We ran r2SCAN on Zr4Rh3Cu (space group Pmmm, #47) and found that its mean Bader basin volume V_Bader of Zr is 14.0 Å^3, its mean Bader basin volume V_Bader of Rh is 22.2 Å^3 and its mean Bader basin volume V_Bader of Cu is 17.9 Å^3.

When V2Pd6Au (space group C2/m, #12) is calculated with r2SCAN, the mean Bader basin volume V_Bader of V is 10.2 Å^3, the mean Bader basin volume V_Bader of Pd is 15.9 Å^3 and the mean Bader basin volume V_Bader of Au is 18.3 Å^3.

We ran r2SCAN on YNi2Al3 (space group P6/mmm, #191) and found that its mean Bader basin volume V_Bader of Y is 15.2 Å^3, its mean Bader basin volume V_Bader of Ni is 23.2 Å^3 and its mean Bader basin volume V_Bader of Al is 10.8 Å^3.

We ran r2SCAN on SrAl2O4 (space group P63, #173) and found that its mean Bader basin volume V_Bader of Sr is 17.9 Å^3, its mean Bader basin volume V_Bader of Al is 3.5 Å^3 and its mean Bader basin volume V_Bader of O is 17.8 Å^3.

When LaSc2Te4 (space group Cmcm, #63) is calculated with r2SCAN+rVV10, the mean Bader basin volume V_Bader of La is 23.6 Å^3, the mean Bader basin volume V_Bader of Sc is 12.2 Å^3 and the mean Bader basin volume V_Bader of Te is 40.4 Å^3.

We ran r2SCAN on Ce2NiGa10 (space group I4/mmm, #139) and found that its mean Bader basin volume V_Bader of Ce is 22.2 Å^3, its mean Bader basin volume V_Bader of Ni is 14.7 Å^3 and its mean Bader basin volume V_Bader of Ga is 18.3 Å^3.

We ran r2SCAN+rVV10 on K2SrHgCl6 (space group R3) and found that its mean Bader basin volume V_Bader of K is 22.3 Å^3, its mean Bader basin volume V_Bader of Sr is 18.6 Å^3, its mean Bader basin volume V_Bader of Hg is 19.8 Å^3 and its mean Bader basin volume V_Bader of Cl is 35.4 Å^3.

We ran r2SCAN+rVV10 on Tl3YAc2Te6 (space group C2/m, #12) and found that its mean Bader basin volume V_Bader of Tl is 33.2 Å^3, its mean Bader basin volume V_Bader of Y is 17.1 Å^3, its mean Bader basin volume V_Bader of Ac is 27.5 Å^3 and its mean Bader basin volume V_Bader of Te is 47.1 Å^3.

When Nb5Mo4Cr (space group P4/mmm) is calculated with r2SCAN, the mean Bader basin volume V_Bader of Nb is 15.3 Å^3, the mean Bader basin volume V_Bader of Mo is 18.1 Å^3 and the mean Bader basin volume V_Bader of Cr is 14.6 Å^3.

We ran r2SCAN+rVV10 on Ta3SeI3Br4 (space group P3m1, #156) and found that its mean Bader basin volume V_Bader of Ta is 14.8 Å^3, its mean Bader basin volume V_Bader of Se is 27.7 Å^3, its mean Bader basin volume V_Bader of I is 37.5 Å^3 and its mean Bader basin volume V_Bader of Br is 31.1 Å^3.

We ran r2SCAN on AgScGeS3 (space group Pnma) and found that its mean Bader basin volume V_Bader of Ag is 20.9 Å^3, its mean Bader basin volume V_Bader of Sc is 10.6 Å^3, its mean Bader basin volume V_Bader of Ge is 18.3 Å^3 and its mean Bader basin volume V_Bader of S is 25.2 Å^3.

We ran r2SCAN+rVV10 on NaGaHfBr6 (space group P-31c, #163) and found that its mean Bader basin volume V_Bader of Na is 9.3 Å^3, its mean Bader basin volume V_Bader of Ga is 23.9 Å^3, its mean Bader basin volume V_Bader of Hf is 12.6 Å^3 and its mean Bader basin volume V_Bader of Br is 38.8 Å^3.

We ran r2SCAN on La4Pt3Sn (space group Pmm2) and found that its mean Bader basin volume V_Bader of La is 23.0 Å^3, its mean Bader basin volume V_Bader of Pt is 30.5 Å^3 and its mean Bader basin volume V_Bader of Sn is 32.6 Å^3.

When Ba7Ge3N2 (space group Cmmm, #65) is calculated with r2SCAN, the mean Bader basin volume V_Bader of Ba is 29.2 Å^3, the mean Bader basin volume V_Bader of Ge is 45.8 Å^3 and the mean Bader basin volume V_Bader of N is 18.7 Å^3.

When Ca4Zn3Ga (space group R-3m, #166) is calculated with r2SCAN, the mean Bader basin volume V_Bader of Ca is 15.3 Å^3, the mean Bader basin volume V_Bader of Zn is 32.5 Å^3 and the mean Bader basin volume V_Bader of Ga is 36.3 Å^3.

When Cr2Rh6Pd (space group C2/m, #12) is calculated with r2SCAN, the mean Bader basin volume V_Bader of Cr is 9.9 Å^3, the mean Bader basin volume V_Bader of Rh is 15.0 Å^3 and the mean Bader basin volume V_Bader of Pd is 15.1 Å^3.

When LaScTiIr2 (space group I-4m2, #119) is calculated with r2SCAN, the mean Bader basin volume V_Bader of La is 22.3 Å^3, the mean Bader basin volume V_Bader of Sc is 10.8 Å^3, the mean Bader basin volume V_Bader of Ti is 11.7 Å^3 and the mean Bader basin volume V_Bader of Ir is 30.0 Å^3.

We ran r2SCAN+U+rVV10 on MnI2·2H2O (space group C2/m) and found that its mean Bader basin volume V_Bader of Mn is 12.2 Å^3, its mean Bader basin volume V_Bader of O is 19.2 Å^3, its mean Bader basin volume V_Bader of H is 2.5 Å^3 and its mean Bader basin volume V_Bader of I is 48.0 Å^3.

We ran r2SCAN on Y2PtIn (space group P4/mmm, #123) and found that its mean Bader basin volume V_Bader of Y is 16.2 Å^3, its mean Bader basin volume V_Bader of Pt is 29.7 Å^3 and its mean Bader basin volume V_Bader of In is 33.8 Å^3.

We ran r2SCAN+rVV10 on C7H13N13O5 (space group P-1, #2) and found that its mean Bader basin volume V_Bader of C is 7.1 Å^3, its mean Bader basin volume V_Bader of H is 2.5 Å^3, its mean Bader basin volume V_Bader of O is 18.0 Å^3 and its mean Bader basin volume V_Bader of N is 13.4 Å^3.

We ran r2SCAN on Sr2Cu2Sn3 (space group Cmcm, #63) and found that its mean Bader basin volume V_Bader of Sr is 19.7 Å^3, its mean Bader basin volume V_Bader of Cu is 18.9 Å^3 and its mean Bader basin volume V_Bader of Sn is 33.4 Å^3.

When Y4As3 (space group R-3m, #166) is calculated with r2SCAN+rVV10, the mean Bader basin volume V_Bader of Y is 21.1 Å^3 and the mean Bader basin volume V_Bader of As is 33.8 Å^3.

We ran r2SCAN on Pd4Au3Ga2 (space group C2/m) and found that its mean Bader basin volume V_Bader of Pd is 16.0 Å^3, its mean Bader basin volume V_Bader of Au is 18.1 Å^3 and its mean Bader basin volume V_Bader of Ga is 12.1 Å^3.

We ran r2SCAN+rVV10 on Sr3Se2S (space group Immm, #71) and found that its mean Bader basin volume V_Bader of Sr is 19.3 Å^3, its mean Bader basin volume V_Bader of Se is 40.5 Å^3 and its mean Bader basin volume V_Bader of S is 37.1 Å^3.

When Cs2Al2O(AsO4)2 (space group P-1, #2) is calculated with r2SCAN, the mean Bader basin volume V_Bader of Cs is 37.5 Å^3, the mean Bader basin volume V_Bader of Al is 3.5 Å^3, the mean Bader basin volume V_Bader of As is 7.7 Å^3 and the mean Bader basin volume V_Bader of O is 18.6 Å^3.

When Ba2LuInS5 (space group Cmc21) is calculated with r2SCAN+rVV10, the mean Bader basin volume V_Bader of Ba is 25.8 Å^3, the mean Bader basin volume V_Bader of Lu is 14.2 Å^3, the mean Bader basin volume V_Bader of In is 17.9 Å^3 and the mean Bader basin volume V_Bader of S is 30.2 Å^3.

We ran r2SCAN+U on CeAgMnF6 (space group P-31c, #163) and found that its mean Bader basin volume V_Bader of Ag is 21.0 Å^3, its mean Bader basin volume V_Bader of Ce is 19.1 Å^3, its mean Bader basin volume V_Bader of Mn is 10.2 Å^3 and its mean Bader basin volume V_Bader of F is 15.3 Å^3.

We ran r2SCAN on Zr2Ni6Zn (space group C2/m, #12) and found that its mean Bader basin volume V_Bader of Zr is 13.3 Å^3, its mean Bader basin volume V_Bader of Ni is 13.0 Å^3 and its mean Bader basin volume V_Bader of Zn is 11.9 Å^3.

When Hf6GeSb2 (space group P-62m) is calculated with r2SCAN, the mean Bader basin volume V_Bader of Hf is 17.7 Å^3, the mean Bader basin volume V_Bader of Ge is 22.8 Å^3 and the mean Bader basin volume V_Bader of Sb is 29.8 Å^3.

When Pd5ZnIn2 (space group Pbam) is calculated with r2SCAN, the mean Bader basin volume V_Bader of Pd is 17.1 Å^3, the mean Bader basin volume V_Bader of Zn is 11.8 Å^3 and the mean Bader basin volume V_Bader of In is 14.8 Å^3.

We ran r2SCAN on Ti3TaC (space group C2/m, #12) and found that its mean Bader basin volume V_Bader of Ti is 11.6 Å^3, its mean Bader basin volume V_Bader of Ta is 27.1 Å^3 and its mean Bader basin volume V_Bader of C is 13.9 Å^3.

When LiBaAlP2 (space group C2/m, #12) is calculated with r2SCAN, the mean Bader basin volume V_Bader of Li is 3.3 Å^3, the mean Bader basin volume V_Bader of Ba is 27.6 Å^3, the mean Bader basin volume V_Bader of Al is 6.9 Å^3 and the mean Bader basin volume V_Bader of P is 36.7 Å^3.